Calculated properties

harmonic transition-state theory on RPBE//rev-vdW-DF2 gives the elementary step cyclo[C(CH2)CHCHCHCH]* + O* -> cyclo[C(CH)CHCHCHCH]* + OH* on the Rh(211) surface a common logarithm of the rate constant of the forward reaction in s⁻¹ per site, at 200 °C and unit coverages of -0.3, a common logarithm of the rate constant of the forward reaction in s⁻¹ per site, at 300 °C and unit coverages of 2.0, a common logarithm of the rate constant of the forward reaction in s⁻¹ per site, at 400 °C and unit coverages of 3.6 and a lg(k_rev/s⁻¹) at 300 °C, site-normalised, unit coverages of 4.5.

scalar-relativistic r2SCAN predicts that the Sc–Se pair (neutral atoms, isolated) (collision: head-on, energy: CM frame, electronic state: lowest found) (remark: not checked against measurements) has a closest-approach distance at 1000 eV of 0.538 Å and a closest-approach distance at 3000 eV of 0.3725 Å.

r2SCAN+rVV10 gives an O atom (in a molecule with no bond to the surface; bonded to C; accepting 2 H bonds from O) of intact adsorbed HCOOH on (101) face of alpha-cristobalite SiO2 carrying 4.9 hydroxyls per square nanometre as single silanols (surface coverage 0.61 nm⁻²) a bond distance R(O–C) of 1.22 Å, a shortest H···acceptor distance among hydrogen bonds accepted from O of 1.74 Å and a height h above the top non-H atom of the adsorbate-free slab of 1.2 Å.

RPBE//rev-vdW-DF2 predicts that the dissociation of adsorbed CH3C(C)C(CH)CH3 into adsorbed CH3C(C)CCH3 and adsorbed CH on the Ru/Si-terminated (110) surface of CsCl-type RuSi (remark: not checked against measurements) has a ΔE of reaction with adsorbates at infinite separation of 0.31 eV.

DLPNO-CCSD(T)/CBS//B3LYP-D4 plus ωB97M-V/SMD solvation predicts that the aqueous cleavage of the Si-C bond of Si(OH)3-C≡CH (a cluster model of a low-k film, as made or after a plasma) by acid hydrolysis with H3O⁺ (3 extra explicit H2O, [etchant] = 1 M, associative alternative to the lowest pathway found) (remark: this method missed its lab check; probably too high, as the hydronium must stay beside the bond) has an activation free energy at 25 °C (largest rise from the reactants or any earlier minimum) of 164.6 kJ mol⁻¹.

DD-r2SCAN gives F on C's site next to a vacancy of Si in 4H-SiC (space group P63mc) (on the hexagonal site of Si and the quasi-cubic site of C, net spin 1 μB at charge -2 and 0 μB at charge -3, in a metastable form at charge -3) (remark: such values missed their lab check) an E(q = -2, Req of q = -3) − E(q = -2, Req of q = -2) of 0.42 eV, a Huang–Rhys factor in charge state -2, starting from the geometry of charge state -3 of 6.6, a ħΩ (charge -2, -2/-3 configuration coordinate) of 57 meV, an E(q = -3, Req of q = -2) − E(q = -3, Req of q = -3) of 0.46 eV, a Huang–Rhys factor in charge state -3, starting from the geometry of charge state -2 of 6.9 and a ħΩ (charge -3, -2/-3 configuration coordinate) of 60 meV.

r2SCAN+rVV10 gives initially bare GaN(10-10), after replacing 4.1 N per nm² by 3 Cl each (0.99 nm² cell) (remark: a rebuilt layer, which a real surface needn't reach) an avg. Bader partial charge, added Cl on 2 Ga of -0.58 e and a mean Cl-Ga bond length for added Cl bonded to 2 Ga of 2.290 Å.

rev-vdW-DF2 predicts that surface-bound COH on silicon-terminated NbSi2(10-12) (remark: this method missed its lab check) has a formation energy w.r.t. CH4(g) + H2O(g) + H2(g) of 1.82 eV.

r2SCAN-D4/SMD//B3LYP-D4 predicts that the aqueous cleavage of the Zn-O bond of Zn(OH)(H2O)2-OIn(OH)2(H2O) (a cluster model of an oxide of In, Ga, Zn or Sn, such as IGZO or ITO) by HF2⁻ (3 further explicit waters, etchant at 1 mol/L, a path on which the metal first binds the new group) (remark: this method missed its lab check; the change with temperature is unreliable; the metal has fewer neighbors than in many solids, so may react far more easily than its film; the metal may hold too few waters; ωB97M-V's barriers on metals are below measured ones; forms with a further bridge, which can be much lower, were left out) has a log₁₀(k_TST/s⁻¹) per bond (80 °C, [etchant] = 1 M) of 7.2.

optB88-vdW//rev-vdW-DF2 predicts that Si(CH3)2(N(C(CH3)(NCH3))(CH3))* on Ir(111) (remark: the same calculation in rev-vdW-DF2 missed its lab check) has a formation energy relative to CH4(g), NH3(g), SiH4(g) and H2(g) of 1.54 eV.

harmonic transition-state theory on RPBE//rev-vdW-DF2 gives Ti(CH3)Cl3* ⟶ Ti(CH3)Cl2* + Cl* at the Al-terminated (110) facet of γ-phase TiAl a log10(kf/s⁻¹) at 200 °C of 9.2, a log10(kf/s⁻¹) at 300 °C of 9.9, a log10(kf/s⁻¹) at 400 °C of 10.5 and a log10 of the reaction probability per gas-surface collision at 300 °C of -0.1.

scalar-relativistic MP2 gives the Pd–Bi pair (neutral atoms, isolated) (lowest-lying state found, unrestricted orbitals) (remark: unlike r2SCAN's) a net number of unpaired electrons at 1.6 Å of 1 and a net number of unpaired electrons at 2.2 Å of 3.